Relaxed structures from a DFT study of Al(CH3CH(CH2)CH3)2Cp adsorbed on Al/Cu-terminated θ-CuAl2(101)

They can include metastable forms and reference structures, such as a clean host or a free molecule. Learned potentials proposed many of the starting structures, and made any amorphous part.

A slab (Al65C13Cu32H23), relaxed in rev-vdW-DF2 with the first 40 atoms held:
133
Lattice="14.366 0 0 -5.9777 13.0633 0 0 0 25" pbc="T T F"
Al 4.841 0.175 6
Al 9.481 1.808 6
Al -0.245 3.441 6
Al 4.395 5.074 6
Al 9.035 6.707 6
Al -0.691 8.339 6
Al 3.949 9.972 6
Al 8.589 11.605 6
Cu 0.677 1.055 6.348
Cu 5.317 2.688 6.348
Cu 9.958 4.321 6.348
Cu 0.232 5.954 6.348
Cu 4.872 7.587 6.348
Cu 9.512 9.22 6.348
Cu -0.214 10.852 6.348
Cu 4.426 12.485 6.348
Al 12.49 0.901 6.696
Al 2.764 2.534 6.696
Al 7.404 4.167 6.696
Al -2.322 5.8 6.696
Al 2.318 7.433 6.696
Al 6.958 9.066 6.696
Al -2.768 10.699 6.696
Al 1.872 12.332 6.696
Al 7.045 1.556 7.896
Al 11.685 3.189 7.896
Al 1.959 4.822 7.896
Al 6.599 6.455 7.896
Al -3.127 8.088 7.896
Al 1.513 9.721 7.896
Al 6.153 11.353 7.896
Al -3.573 12.986 7.896
Cu 4.492 1.402 8.244
Cu 9.132 3.035 8.244
Cu -0.594 4.668 8.244
Cu 4.046 6.301 8.244
Cu 8.686 7.934 8.244
Cu -1.04 9.567 8.244
Cu 3.6 11.2 8.244
Cu 8.24 12.833 8.244
Al 10.017 0.646 8.584
Al 0.289 2.289 8.588
Al 4.957 3.909 8.585
Al 9.592 5.532 8.607
Al -0.131 7.186 8.572
Al 4.497 8.806 8.589
Al 9.136 10.444 8.588
Al -0.573 12.078 8.582
Al 12.466 0.836 9.705
Al -2.78 10.665 9.728
Al 2.746 2.483 9.751
Al 7.382 4.112 9.771
Al -2.349 5.795 9.765
Al 2.299 7.381 9.759
Al 6.936 9.008 9.758
Al 1.853 12.277 9.77
Cu 3.641 0.096 10.143
Cu 8.27 1.73 10.149
Cu 3.196 4.991 10.145
Cu 7.828 6.621 10.145
Cu -1.894 8.262 10.135
Cu 7.373 11.518 10.143
Cu -1.464 3.422 10.231
Cu 2.735 9.887 10.151
Al 5.719 1.527 10.513
Al 10.359 3.187 10.541
Al 0.65 4.801 10.506
Al 5.277 6.416 10.507
Al 9.919 8.047 10.496
Al 0.18 9.689 10.519
Al 4.824 11.304 10.505
Al -4.882 12.915 10.486
Al 0.277 2.181 11.534
Al 9.948 0.563 11.627
Al -0.214 7.103 11.64
Al 9.059 10.375 11.636
Al 4.889 3.85 11.655
Al 9.556 5.509 11.651
Al 4.418 8.732 11.662
Al -0.665 12.008 11.667
Cu 12.078 1.894 11.922
Cu 7.422 0.342 12.039
Cu 2.364 3.603 12.024
Cu 7.005 5.242 12.043
Cu 1.893 8.503 12.038
Cu 6.529 10.121 12.027
Cu -3.193 11.786 12.024
Cu -2.731 6.96 12.106
Al 2.762 1.212 12.348
Al 2.339 6.116 12.345
Al 6.941 7.735 12.34
Al -2.773 9.418 12.26
Al 7.406 2.847 12.356
Al -2.114 4.648 12.447
Al 1.865 11.014 12.356
Al 6.489 12.6 12.357
H -0.038 3.512 13.98
H 11.712 2.728 14.24
H 9.045 9.235 14.172
H -0.163 8.451 14.308
C -0.848 4.098 14.415
C 12.112 3.719 14.474
Al -2.57 7.634 14.569
H -1.181 9.775 14.842
C -0.69 5.272 15.146
H 9.396 6.941 15.107
C -0.942 8.71 15.056
C 11.451 4.68 15.275
H 0.245 5.813 15.28
C 9.192 9.087 15.265
H -3.472 10.473 15.316
H 10.395 4.668 15.537
C 10.005 7.798 15.456
H 7.252 8.102 15.501
H -5.046 11.237 15.626
C -1.963 5.649 15.675
H 7.191 9.873 15.688
H 1.724 9 15.758
C -4.451 10.326 15.799
C 7.799 8.976 15.892
H 0.856 10.466 16.271
H -2.109 6.355 16.496
H 10.154 7.631 16.543
C -0.316 8.64 16.461
C 1.017 9.399 16.502
H -0.094 7.583 16.703
H -4.279 10.235 16.884
H 7.879 8.857 16.985
H -1.51 10.232 17.338
C -1.266 9.175 17.535
H 1.49 9.335 17.495
H -2.218 8.62 17.559
H -0.814 9.113 18.536

A slab (Al65C13Cu32H23), relaxed in rev-vdW-DF2 with the first 40 atoms held:
133
Lattice="14.366 0 0 -5.9777 13.0633 0 0 0 25" pbc="T T F"
Al 4.841 0.175 6
Al 9.481 1.808 6
Al -0.245 3.441 6
Al 4.395 5.074 6
Al 9.035 6.707 6
Al -0.691 8.339 6
Al 3.949 9.972 6
Al 8.589 11.605 6
Cu 0.677 1.055 6.348
Cu 5.317 2.688 6.348
Cu 9.958 4.321 6.348
Cu 0.232 5.954 6.348
Cu 4.872 7.587 6.348
Cu 9.512 9.22 6.348
Cu -0.214 10.852 6.348
Cu 4.426 12.485 6.348
Al 12.49 0.901 6.696
Al 2.764 2.534 6.696
Al 7.404 4.167 6.696
Al -2.322 5.8 6.696
Al 2.318 7.433 6.696
Al 6.958 9.066 6.696
Al -2.768 10.699 6.696
Al 1.872 12.332 6.696
Al 7.045 1.556 7.896
Al 11.685 3.189 7.896
Al 1.959 4.822 7.896
Al 6.599 6.455 7.896
Al -3.127 8.088 7.896
Al 1.513 9.721 7.896
Al 6.153 11.353 7.896
Al -3.573 12.986 7.896
Cu 4.492 1.402 8.244
Cu 9.132 3.035 8.244
Cu -0.594 4.668 8.244
Cu 4.046 6.301 8.244
Cu 8.686 7.934 8.244
Cu -1.04 9.567 8.244
Cu 3.6 11.2 8.244
Cu 8.24 12.833 8.244
Al 10.04 0.646 8.582
Al 0.295 2.28 8.583
Al 4.93 3.92 8.592
Al 9.588 5.542 8.581
Al -0.134 7.169 8.602
Al 4.507 8.82 8.572
Al 9.136 10.438 8.584
Al -0.587 12.076 8.591
Al 2.743 2.467 9.709
Al -2.792 10.651 9.749
Al 1.859 12.297 9.737
Al 12.469 0.853 9.757
Al 7.385 4.114 9.757
Al -2.349 5.743 9.754
Al 2.297 7.432 9.768
Al 6.939 9.014 9.758
Cu 3.632 0.089 10.145
Cu 8.28 1.728 10.144
Cu -1.456 3.362 10.147
Cu 7.829 6.623 10.146
Cu 2.745 9.899 10.141
Cu 7.379 11.522 10.143
Cu 3.179 5.048 10.227
Cu -1.898 8.264 10.158
Al 5.739 1.487 10.493
Al 10.358 3.162 10.511
Al 0.638 4.799 10.53
Al 5.285 6.434 10.511
Al 9.905 8.052 10.501
Al 0.194 9.698 10.494
Al 4.826 11.328 10.517
Al -4.894 12.937 10.502
Al 0.222 2.189 11.627
Al 4.915 3.815 11.56
Al -0.165 7.127 11.602
Al 4.433 8.746 11.635
Al 9.965 0.581 11.658
Al 9.518 5.48 11.655
Al 9.061 10.37 11.658
Al -0.662 12.018 11.663
Cu 2.354 3.527 11.929
Cu 7.438 0.351 12.034
Cu 12.063 1.981 12.036
Cu 6.997 5.238 12.031
Cu -2.737 6.867 12.014
Cu 6.542 10.141 12.028
Cu -3.191 11.758 12.032
Cu 1.905 8.597 12.107
Al 6.97 7.75 12.349
Al -2.803 9.374 12.321
Al 1.89 11.043 12.29
Al 6.551 12.665 12.328
Al 2.747 1.169 12.357
Al 7.408 2.845 12.352
Al 12.038 4.482 12.353
Al 2.459 6.26 12.421
H -0.997 9.559 14.04
H 4.601 5.44 14.068
H 2.13 4.261 14.202
H 4.153 11.69 14.299
H -0.734 7.848 14.368
C 2.361 5.302 14.452
C 3.692 5.89 14.469
Al 1.452 9.162 14.552
H 4.58 10.002 14.652
C -0.519 8.859 14.763
C 4.474 11.005 15.103
C 1.511 6.147 15.201
C 3.623 7.07 15.205
H 1.611 11.533 15.283
H 0.458 5.966 15.403
H 4.458 7.743 15.39
H 5.476 11.327 15.433
H -3.171 8.392 15.541
C 2.274 7.252 15.65
H -2.344 10.808 15.638
C 2.048 10.643 15.783
C -1.182 9.045 16.142
H -2.151 7.08 16.169
H -0.716 11.189 16.239
C -2.412 8.142 16.301
C 3.47 10.996 16.253
C -1.571 10.509 16.367
H 1.973 7.91 16.471
H 1.41 10.49 16.677
H 3.443 12.026 16.662
H -0.462 8.759 16.937
H 4.031 9.042 17.076
H -2.874 8.259 17.294
C 3.946 10.092 17.393
H -1.982 10.665 17.377
H 4.936 10.405 17.757
H 3.248 10.128 18.244

A slab (Al65C13Cu32H23), relaxed in rev-vdW-DF2 with the first 40 atoms held:
133
Lattice="14.366 0 0 -5.9777 13.0633 0 0 0 25" pbc="T T F"
Al 4.841 0.175 6
Al 9.481 1.808 6
Al -0.245 3.441 6
Al 4.395 5.074 6
Al 9.035 6.707 6
Al -0.691 8.339 6
Al 3.949 9.972 6
Al 8.589 11.605 6
Cu 0.677 1.055 6.348
Cu 5.317 2.688 6.348
Cu 9.958 4.321 6.348
Cu 0.232 5.954 6.348
Cu 4.872 7.587 6.348
Cu 9.512 9.22 6.348
Cu -0.214 10.852 6.348
Cu 4.426 12.485 6.348
Al 12.49 0.901 6.696
Al 2.764 2.534 6.696
Al 7.404 4.167 6.696
Al -2.322 5.8 6.696
Al 2.318 7.433 6.696
Al 6.958 9.066 6.696
Al -2.768 10.699 6.696
Al 1.872 12.332 6.696
Al 7.045 1.556 7.896
Al 11.685 3.189 7.896
Al 1.959 4.822 7.896
Al 6.599 6.455 7.896
Al -3.127 8.088 7.896
Al 1.513 9.721 7.896
Al 6.153 11.353 7.896
Al -3.573 12.986 7.896
Cu 4.492 1.402 8.244
Cu 9.132 3.035 8.244
Cu -0.594 4.668 8.244
Cu 4.046 6.301 8.244
Cu 8.686 7.934 8.244
Cu -1.04 9.567 8.244
Cu 3.6 11.2 8.244
Cu 8.24 12.833 8.244
Al 10.017 0.646 8.585
Al 0.289 2.289 8.588
Al 4.956 3.909 8.585
Al 9.59 5.532 8.605
Al -0.132 7.186 8.573
Al 4.495 8.807 8.588
Al 9.136 10.444 8.587
Al -0.573 12.078 8.583
Al 12.467 0.838 9.706
Al -2.78 10.665 9.729
Al 2.746 2.483 9.751
Al 7.381 4.112 9.77
Al -2.352 5.795 9.763
Al 2.299 7.382 9.76
Al 6.935 9.008 9.756
Al 1.852 12.277 9.771
Cu 3.641 0.096 10.143
Cu 8.27 1.73 10.148
Cu 3.196 4.991 10.144
Cu 7.827 6.621 10.145
Cu -1.896 8.262 10.137
Cu 7.371 11.52 10.142
Cu -1.463 3.422 10.23
Cu 2.733 9.887 10.151
Al 5.719 1.526 10.513
Al 10.361 3.187 10.541
Al 0.649 4.804 10.507
Al 5.275 6.415 10.505
Al 9.916 8.047 10.494
Al 0.178 9.691 10.519
Al 4.821 11.306 10.505
Al -4.882 12.916 10.486
Al 0.279 2.181 11.535
Al 9.948 0.565 11.628
Al -0.216 7.105 11.643
Al 9.058 10.377 11.632
Al 4.89 3.85 11.655
Al 9.557 5.506 11.651
Al 4.414 8.732 11.662
Al -0.667 12.009 11.668
Cu 12.08 1.895 11.924
Cu 7.422 0.342 12.039
Cu 2.365 3.603 12.023
Cu 7.004 5.241 12.042
Cu 1.889 8.504 12.04
Cu 6.525 10.121 12.024
Cu -3.194 11.786 12.025
Cu -2.738 6.959 12.104
Al 2.763 1.213 12.348
Al 2.341 6.117 12.345
Al 6.931 7.733 12.332
Al -2.78 9.416 12.262
Al 7.407 2.847 12.355
Al -2.085 4.657 12.442
Al 1.86 11.013 12.36
Al 6.487 12.599 12.356
H 0.03 3.592 13.968
H 8.916 9.104 14.14
H 11.813 2.703 14.223
C -0.804 4.143 14.405
H -0.257 8.512 14.359
C 12.173 3.709 14.461
Al -2.641 7.614 14.569
H -1.331 9.798 14.877
C -0.694 5.319 15.143
H 9.347 6.826 15.071
C -1.06 8.742 15.091
C 9.058 8.961 15.235
C 11.472 4.64 15.264
H 0.219 5.896 15.283
H -3.663 10.413 15.304
C 9.917 7.704 15.431
H 10.417 4.585 15.522
H 7.154 7.903 15.452
H 7.025 9.671 15.643
H 9.096 11.115 15.591
C -1.982 5.643 15.67
C 7.664 8.796 15.849
C -4.642 10.228 15.774
H 1.575 9.13 15.857
H 0.64 10.557 16.355
H -2.158 6.339 16.494
H 10.058 7.538 16.52
C -0.464 8.687 16.51
C 0.836 9.497 16.586
H -0.208 7.637 16.752
H 7.74 8.676 16.942
H -4.481 10.147 16.862
H -1.741 10.226 17.366
H -2.39 8.587 17.563
C -1.461 9.178 17.563
H 1.288 9.446 17.59
H -1.029 9.129 18.575

A slab (Al65C13Cu32H23), relaxed in rev-vdW-DF2 with the first 40 atoms held:
133
Lattice="14.366 0 0 -5.9777 13.0633 0 0 0 25" pbc="T T F"
Al 4.841 0.175 6
Al 9.481 1.808 6
Al -0.245 3.441 6
Al 4.395 5.074 6
Al 9.035 6.707 6
Al -0.691 8.339 6
Al 3.949 9.972 6
Al 8.589 11.605 6
Cu 0.677 1.055 6.348
Cu 5.317 2.688 6.348
Cu 9.958 4.321 6.348
Cu 0.232 5.954 6.348
Cu 4.872 7.587 6.348
Cu 9.512 9.22 6.348
Cu -0.214 10.852 6.348
Cu 4.426 12.485 6.348
Al 12.49 0.901 6.696
Al 2.764 2.534 6.696
Al 7.404 4.167 6.696
Al -2.322 5.8 6.696
Al 2.318 7.433 6.696
Al 6.958 9.066 6.696
Al -2.768 10.699 6.696
Al 1.872 12.332 6.696
Al 7.045 1.556 7.896
Al 11.685 3.189 7.896
Al 1.959 4.822 7.896
Al 6.599 6.455 7.896
Al -3.127 8.088 7.896
Al 1.513 9.721 7.896
Al 6.153 11.353 7.896
Al -3.573 12.986 7.896
Cu 4.492 1.402 8.244
Cu 9.132 3.035 8.244
Cu -0.594 4.668 8.244
Cu 4.046 6.301 8.244
Cu 8.686 7.934 8.244
Cu -1.04 9.567 8.244
Cu 3.6 11.2 8.244
Cu 8.24 12.833 8.244
Al 10.017 0.646 8.585
Al 0.289 2.289 8.588
Al 4.956 3.909 8.585
Al 9.59 5.532 8.605
Al -0.132 7.186 8.573
Al 4.496 8.807 8.588
Al 9.136 10.444 8.587
Al -0.574 12.078 8.583
Al 12.466 0.838 9.706
Al -2.781 10.666 9.727
Al 2.745 2.484 9.752
Al 7.381 4.112 9.77
Al -2.352 5.795 9.763
Al 2.298 7.382 9.761
Al 6.935 9.008 9.757
Al 1.852 12.277 9.771
Cu 3.64 0.097 10.142
Cu 8.269 1.73 10.148
Cu 3.195 4.992 10.145
Cu 7.826 6.621 10.145
Cu -1.896 8.263 10.136
Cu 7.371 11.52 10.143
Cu -1.464 3.423 10.231
Cu 2.733 9.887 10.151
Al 5.719 1.527 10.513
Al 10.36 3.188 10.541
Al 0.649 4.803 10.507
Al 5.275 6.416 10.506
Al 9.916 8.048 10.494
Al 0.178 9.691 10.519
Al 4.822 11.305 10.505
Al -4.883 12.917 10.486
Al 0.277 2.182 11.537
Al 9.948 0.565 11.627
Al -0.216 7.106 11.64
Al 9.058 10.377 11.633
Al 4.889 3.85 11.655
Al 9.557 5.507 11.65
Al 4.415 8.732 11.662
Al -0.667 12.009 11.667
Cu 12.079 1.895 11.923
Cu 7.422 0.343 12.039
Cu 2.363 3.604 12.024
Cu 7.004 5.242 12.042
Cu 1.89 8.505 12.039
Cu 6.526 10.122 12.025
Cu -3.194 11.788 12.024
Cu -2.738 6.961 12.103
Al 2.762 1.214 12.348
Al 2.338 6.117 12.346
Al 6.933 7.734 12.335
Al -2.779 9.418 12.259
Al 7.406 2.847 12.355
Al -2.086 4.66 12.446
Al 1.862 11.014 12.358
Al 6.487 12.6 12.356
H -0.025 3.555 13.981
H 11.739 2.719 14.23
H 8.947 9.167 14.151
H -0.238 8.509 14.337
C -0.85 4.127 14.408
C 12.12 3.715 14.476
Al -2.629 7.633 14.567
H -1.295 9.803 14.865
C -0.717 5.307 15.141
H 9.351 6.881 15.077
C -1.031 8.744 15.077
C 9.09 9.02 15.245
C 11.439 4.662 15.272
H 0.205 5.869 15.274
H -3.614 10.453 15.309
C 9.934 7.752 15.436
H 10.383 4.627 15.534
H 7.176 7.982 15.466
H 9.155 11.171 15.612
C -1.997 5.654 15.669
H 7.065 9.75 15.655
H 1.613 9.12 15.816
C -4.591 10.276 15.786
C 7.696 8.87 15.861
H 0.688 10.551 16.326
H -2.158 6.357 16.491
H 10.077 7.583 16.524
C -0.422 8.684 16.489
C 0.883 9.489 16.554
H -0.168 7.633 16.727
H -4.423 10.187 16.872
H 7.773 8.751 16.955
H -1.681 10.229 17.361
H -2.337 8.594 17.562
C -1.404 9.179 17.554
H 1.345 9.435 17.553
H -0.963 9.126 18.561
